| crystal | space group | theory | result |
|---|---|---|---|
| Cl1 I2 Ti1 | Amm2, no. 38 | HSE | maximum magnitude of the atomic-sphere moment μ(Ti) 0.77 Bohr magnetons |
| Cd1 Cu1 F6 | R-3, no. 148 | HSE | maximum magnitude of the atomic-sphere moment μ(Cu) 0.62 Bohr magnetons; maximum magnitude of the atomic-sphere moment μ(F) 0.17 Bohr magnetons |